Simulation summary

Q: What does r2SCAN+rVV10 give for the reaction P-O + H2 → P-H + H-O of one molecule with one P-O bond in BPSG oxide with atomic ratios B/Si = 3/14 and P/Si = 2/14 (simulation cell Si₂₈B₆P₄O₇₅) (one site chosen for a low-lying TS, bond length 1.56 Å, attacked P neighbors: 4 O, leaving O neighbors: 1 P + 1 Si, P–O–Si angle: 152°) (remark: this method missed its lab check on reaction energies; the glass is a bond-switching model; other bonds change too)?
A: The energy of reaction from the separated gas molecule and glass, negative when energetically favored is 0.50 eV.